Formula & Symmetry & Case & Method & Result \\
\hline
C$_{2}$I$_{4}$O$_{2}$Pt$_{2}$ & C2/c & (001) biaxial strain, ε = -0.75% & HSE06+D3(BJ) & computed smallest direct gap 2.633 eV \\
H$_{4}$I$_{4}$SeSn$_{4}$Te$_{3}$ & R3m & - & PBE0 & computed smallest direct gap 1.459 eV \\
In5GaSe6 & Cm & +2% biaxial strain in the (001) plane & N12-SX & computed smallest direct gap 0.895 eV \\
GaO$_{2}$SbSe & P4mm & (001) biaxial strain, ε = +1.5% & r2SCAN0 & computed smallest direct gap 3.409 eV; median energy of the optical transitions 6.586 eV \\